DFT results

At the r2SCAN+U+rVV10 shifted to the HSE06 gap level, Ge2VBr6 in C2/m shows a computed absorption threshold measured from the band-gap energy of 0.61 eV, a photon energy at which the direct absorption coefficient reaches 10 μm⁻¹ of 3.87 eV, a direct absorption coefficient at 589 nm of 0.00 per μm and a theoretical maximum power conversion efficiency of a 0.5 μm thick solar cell from direct absorption of 4.0 %.
At the r2SCAN+rVV10 shifted to the HSE06 gap level, BiSbTe3 in P2/m shows a computed absorption threshold measured from the band-gap energy of 0.22 eV, a photon energy at which the direct absorption coefficient reaches 10 μm⁻¹ of 1.14 eV, a direct absorption coefficient at 589 nm of 95 per μm and a theoretical maximum power conversion efficiency of a 0.5 μm thick solar cell from direct absorption of 17.9 %.
According to r2SCAN+rVV10 shifted to the HSE06 gap, C20H20N6NiO10 in P-1 has a computed absorption threshold measured from the band-gap energy of 0.31 eV, a photon energy at which the direct absorption coefficient reaches 10 μm⁻¹ of 4.25 eV, a direct absorption coefficient at 589 nm of 0.00 per μm and a theoretical maximum power conversion efficiency of a 0.5 μm thick solar cell from direct absorption of 8.2 %.
According to r2SCAN shifted to the HSE06 gap, AgSb5O13 in Cmcm has a computed absorption threshold measured from the band-gap energy of 0.67 eV, a photon energy at which the direct absorption coefficient reaches 10 μm⁻¹ of 4.41 eV, a direct absorption coefficient at 589 nm of 0.00 per μm and a theoretical maximum power conversion efficiency of a 0.5 μm thick solar cell from direct absorption of 7.4 %.
According to r2SCAN+U shifted to the HSE06 gap, vanadium(IV) oxide in C2/c has a computed absorption threshold measured from the band-gap energy of 0.29 eV, a photon energy at which the direct absorption coefficient reaches 10 μm⁻¹ of 2.34 eV, a direct absorption coefficient at 589 nm of 0.00 per μm and a theoretical maximum power conversion efficiency of a 0.5 μm thick solar cell from direct absorption of 15.0 %.
According to r2SCAN shifted to the HSE06 gap, Cu2Ga2Se3S in C2 has a computed absorption threshold measured from the band-gap energy of 0.11 eV, a photon energy at which the direct absorption coefficient reaches 10 μm⁻¹ of 2.71 eV, a direct absorption coefficient at 589 nm of 4.9 per μm and a theoretical maximum power conversion efficiency of a 0.5 μm thick solar cell from direct absorption of 28.2 %.
According to r2SCAN shifted to the HSE06 gap, Sb2O2Se in I4/mmm has a computed absorption threshold measured from the band-gap energy of 0.96 eV, a photon energy at which the direct absorption coefficient reaches 10 μm⁻¹ of 1.79 eV, a direct absorption coefficient at 589 nm of 16 per μm and a theoretical maximum power conversion efficiency of a 0.5 μm thick solar cell from direct absorption of 7.4 %.
At the r2SCAN+rVV10 shifted to the HSE06 gap level, LiNbI6 in C2/m shows a computed absorption threshold measured from the band-gap energy of 0.08 eV, a photon energy at which the direct absorption coefficient reaches 10 μm⁻¹ of 1.35 eV, a direct absorption coefficient at 589 nm of 37 per μm and a theoretical maximum power conversion efficiency of a 0.5 μm thick solar cell from direct absorption of 29.5 %.
At the r2SCAN+rVV10 shifted to the HSE06 gap level, NiNF in P-3m1 shows a computed absorption threshold measured from the band-gap energy of 1.07 eV, a photon energy at which the direct absorption coefficient reaches 10 μm⁻¹ of 2.40 eV, a direct absorption coefficient at 589 nm of 0.00 per μm and a theoretical maximum power conversion efficiency of a 0.5 μm thick solar cell from direct absorption of 7.4 %.
According to r2SCAN+rVV10 shifted to the HSE06 gap, C6H5ClN2O2 in P-1 has a computed absorption threshold measured from the band-gap energy of 0.01 eV, a photon energy at which the direct absorption coefficient reaches 10 μm⁻¹ of 2.81 eV, a direct absorption coefficient at 589 nm of 0.00 per μm and a theoretical maximum power conversion efficiency of a 0.5 μm thick solar cell from direct absorption of 6.0 %.
At the r2SCAN+rVV10 shifted to the HSE06 gap level, BiGa2Te4 in I4/m shows a computed absorption threshold measured from the band-gap energy of 0.44 eV, a photon energy at which the direct absorption coefficient reaches 10 μm⁻¹ of 1.47 eV, a direct absorption coefficient at 589 nm of 9.1 per μm and a theoretical maximum power conversion efficiency of a 0.5 μm thick solar cell from direct absorption of 17.0 %.
According to r2SCAN+rVV10 shifted to the HSE06 gap, K2VSe2S in P-1 has a computed absorption threshold measured from the band-gap energy of 0.12 eV, a photon energy at which the direct absorption coefficient reaches 10 μm⁻¹ of 2.76 eV, a direct absorption coefficient at 589 nm of 0.00 per μm and a theoretical maximum power conversion efficiency of a 0.5 μm thick solar cell from direct absorption of 15.6 %.
At the r2SCAN+rVV10 shifted to the HSE06 gap level, HfZr2Se6 in P-31m shows a computed absorption threshold measured from the band-gap energy of 0.90 eV, a photon energy at which the direct absorption coefficient reaches 10 μm⁻¹ of 2.03 eV, a direct absorption coefficient at 589 nm of 17 per μm and a theoretical maximum power conversion efficiency of a 0.5 μm thick solar cell from direct absorption of 10.8 %.
According to r2SCAN+U shifted to the HSE06 gap, TlV4O10 in P-1 has a computed absorption threshold measured from the band-gap energy of 0.09 eV, a photon energy at which the direct absorption coefficient reaches 10 μm⁻¹ of 1.79 eV, a direct absorption coefficient at 589 nm of 0.00 per μm and a theoretical maximum power conversion efficiency of a 0.5 μm thick solar cell from direct absorption of 16.8 %.
According to r2SCAN shifted to the HSE06 gap, IrSb2 in P2_1/c has a computed absorption threshold measured from the band-gap energy of 0.52 eV, a photon energy at which the direct absorption coefficient reaches 10 μm⁻¹ of 1.45 eV, a direct absorption coefficient at 589 nm of 33 per μm and a theoretical maximum power conversion efficiency of a 0.5 μm thick solar cell from direct absorption of 16.3 %.
At the r2SCAN shifted to the HSE06 gap level, Na2YPuO4 in P2/m shows a computed absorption threshold measured from the band-gap energy of 0.02 eV, a photon energy at which the direct absorption coefficient reaches 10 μm⁻¹ of 3.39 eV, a direct absorption coefficient at 589 nm of 0.00 per μm and a theoretical maximum power conversion efficiency of a 0.5 μm thick solar cell from direct absorption of 7.6 %.
According to r2SCAN+rVV10 shifted to the HSE06 gap, SrCaZnSb2 in Cmc21 has a computed absorption threshold measured from the band-gap energy of 0.36 eV, a photon energy at which the direct absorption coefficient reaches 10 μm⁻¹ of 2.25 eV, a direct absorption coefficient at 589 nm of 5.6 per μm and a theoretical maximum power conversion efficiency of a 0.5 μm thick solar cell from direct absorption of 13.0 %.
At the r2SCAN shifted to the HSE06 gap level, FrK2CoO2 in I4/mmm shows a computed absorption threshold measured from the band-gap energy of 0.00 eV, a photon energy at which the direct absorption coefficient reaches 10 μm⁻¹ of 3.71 eV, a direct absorption coefficient at 589 nm of 0.00 per μm and a theoretical maximum power conversion efficiency of a 0.5 μm thick solar cell from direct absorption of 12.5 %.
According to r2SCAN shifted to the HSE06 gap+SOC, PbSe3 in P2_1/m has a computed absorption threshold measured from the band-gap energy of 0.13 eV, a photon energy at which the direct absorption coefficient reaches 10 μm⁻¹ of 0.92 eV, a direct absorption coefficient at 589 nm of 37 per μm and a theoretical maximum power conversion efficiency of a 0.5 μm thick solar cell from direct absorption of 10.4 %.
According to r2SCAN+rVV10 shifted to the HSE06 gap, Cs5CuBi2 in R-3m has a computed absorption threshold measured from the band-gap energy of 0.59 eV, a photon energy at which the direct absorption coefficient reaches 10 μm⁻¹ of 1.93 eV, a direct absorption coefficient at 589 nm of 16 per μm and a theoretical maximum power conversion efficiency of a 0.5 μm thick solar cell from direct absorption of 16.9 %.
At the r2SCAN shifted to the HSE06 gap level, Na4IrO4 in I4/m shows a computed absorption threshold measured from the band-gap energy of 0.03 eV, a photon energy at which the direct absorption coefficient reaches 10 μm⁻¹ of 2.50 eV, a direct absorption coefficient at 589 nm of 0.00 per μm and a theoretical maximum power conversion efficiency of a 0.5 μm thick solar cell from direct absorption of 9.1 %.
At the r2SCAN+rVV10 shifted to the HSE06 gap level, CsKNbCl6 in P-31c shows a computed absorption threshold measured from the band-gap energy of 0.11 eV, a photon energy at which the direct absorption coefficient reaches 10 μm⁻¹ of 4.70 eV, a direct absorption coefficient at 589 nm of 0.00 per μm and a theoretical maximum power conversion efficiency of a 0.5 μm thick solar cell from direct absorption of 6.2 %.
According to r2SCAN+rVV10 shifted to the HSE06 gap, CsRbLi4As2 in Pmm2 has a computed absorption threshold measured from the band-gap energy of 0.56 eV, a photon energy at which the direct absorption coefficient reaches 10 μm⁻¹ of 2.47 eV, a direct absorption coefficient at 589 nm of 2.9 per μm and a theoretical maximum power conversion efficiency of a 0.5 μm thick solar cell from direct absorption of 20.7 %.
At the r2SCAN+rVV10 shifted to the HSE06 gap level, Rb2NbBr2Cl4 in I4/mmm shows a computed absorption threshold measured from the band-gap energy of 0.44 eV, a photon energy at which the direct absorption coefficient reaches 10 μm⁻¹ of 1.73 eV, a direct absorption coefficient at 589 nm of 0.14 per μm and a theoretical maximum power conversion efficiency of a 0.5 μm thick solar cell from direct absorption of 8.5 %.